Simulation summary

Task: estimate the MACE-MPA-0 (machine-learned potential) result for Ge2SbGaTe5 (space group P3m1) (remark: doubtful: it includes the strain energy of another functional's geometry).
Answer: ΔH_f -0.15 eV atom⁻¹